DFT results

* orthorhombic CrFeIr₂ (space group Pmm2, No. 25), W_{Cr} defect, sublattice concentration 1/8: rev-vdW-DF2 (remark: doubtful) electronic density of states near the Fermi level (within about 0.4 eV) 1.029 states/eV per atom, spin polarization P close to the Fermi level -5.26 %, net μ_spin per cell 7.103 μ_B, largest local spin magnetic moment μ_spin 2.072 μ_B
* orthorhombic ZnO (001) surface (space group Pbca, No. 61), d_slab = 8.4 Å: HSEsol ionisation energy 6.94 eV [expt.: ZnO (P63mc): ionisation energy 7.3 eV (n-type, photoelectric emission)]
* Ba5Bi2O2 (space group C2/m), (010) surface, 11.1 Å film: hybrid DFT (HSE06) surface energy γ 0.42 J m⁻²
* cubic LiScPdSn (space group F4̄3m, No. 216): DFT (LDA) (remark: doubtful: it includes the strain energy of another functional's geometry) enthalpy of formation -0.87 eV/atom
* tetragonal Zn₂SiO₄ (101) surface (space group I4̄2m, No. 121), d_slab = 4.0 Å: DFT (r2SCAN) calculated Eg 3.37 eV [expt.: bulk Zn2SiO4 (willemite, R-3): band gap 5.4 eV]
* tetragonal LaNbMnGe₂ (100) surface (space group I4̄m2, No. 119), d_slab = 4.0 Å: HSE12 magnetic moment 0.20 μ_B/atom
* monoclinic TaWMoSe₆ (space group Cm, No. 8): optB88-vdW (remark: doubtful: it includes the strain energy of another functional's geometry) enthalpy of formation -0.62 eV/atom
* Zr3Co2PdAl3 (space group P31m), neutral Al vacancy, 27-atom cell: DFT (r2SCAN) electronic density of states near the Fermi level (within about 0.4 eV) 0.612 states/eV per atom
* trigonal Co₂PtNi₉ (space group P3̄m1, No. 164): DFT (r2SCAN) calculated Eg 0.00 eV
* rhombohedral SnHgSe₂ (space group R3m, No. 160), nanosheet, 3L: SevenNet-l3i5+D3(BJ) (machine-learned potential) energy of cleavage 0.38 J m⁻²
* cubic ScCu₄Al (space group F4̄3m, No. 216), Zn_{Al} defect, sublattice concentration 1/4: DFT (r2SCAN) substitution energy 0.48 eV
* Ni2Co5CuAl8 (space group Amm2): DFT (r2SCAN) calculated density 6.131 g cm⁻³, mean nearest-neighbor separation 2.459 Å, cell length a 5.747 Å, unit cell dimension b 5.698 Å, lattice constant c 11.44 Å, average distance between Cu and its 8 nearest neighbours 2.514 Å
* monoclinic ZnInGeAs₃ (space group Cm, No. 8), Bi_{Zn} defect, sublattice concentration 1/6: hybrid DFT (HSE06) electronic density of states near the Fermi level (within about 0.4 eV) 0.093 states/eV per atom
* tetragonal CdZn₃S₄ (space group P4̄m2, No. 115), Sb_{Zn} defect (site 1 of 2), sublattice concentration 1/12: DFT (r2SCAN) net μ_spin per cell 1 μ_B, largest local spin magnetic moment μ_spin 0.299 μ_B
* tetragonal MoPtNi₂ (100) surface (space group I4/mmm, No. 139), d_slab = 7.5 Å: DFT-PBEsol work function φ 5.03 eV
* HfZrGe2 (space group Pmc21), (010) surface, 16.0 Å film: DFT-PBEsol calculated Eg 0.00 eV
* V2CdBr6, neutral Br vacancy (next to 1 Cd and 2 V) in a sheet, 27-atom cell, from the pure elements: DFT (r2SCAN) (remark: not the ground state) ΔEf 3.87 eV
* Mg15CuPb8 (space group F-43m): vdW-DF3-opt2 electronic density of states near the Fermi level (within about 0.4 eV) 0.172 states/eV per atom
* Y5Si3 (space group P63/mcm), La substituting for Y (8-fold site), 1 in 20: WC electronic density of states near the Fermi level (within about 0.4 eV) 0.682 states/eV per atom
* Cd3Zn2S3Te2 (space group I-4m2), (100) surface, 6.3 Å film: hybrid DFT (HSE06) mean nearest-neighbor separation 2.481 Å, height difference between the highest and lowest nuclei in the film 4.893 Å, shortest interatomic distance 2.307 Å
* orthorhombic HfPd₆Zn₅ (010) surface (space group Cmmm, No. 65), d_slab = 6.0 Å: PET-OMat-S (machine-learned potential) surface energy γ 1.12 J m⁻²
* trigonal RuRhCoAl (112̄0) surface (space group P3m1, No. 156), d_slab = 4.1 Å: hybrid DFT (HSE06) calculated Eg 0.00 eV
* rhombohedral Ti₂InS (112̄0) surface (space group R3m, No. 160), d_slab = 10.0 Å: PET-OMAD-S (machine-learned potential) surface energy γ 1.38 J m⁻²
* orthorhombic RbLiBr₂ (100) surface (space group Immm, No. 71), d_slab = 10.7 Å: HSE12s calculated Eg 5.08 eV